{"compound": "monoclinic Ta2SnO6", "space_group": "No. 12", "method": "DFT-r2SCAN", "E_f [eV atom⁻¹]": -2.63}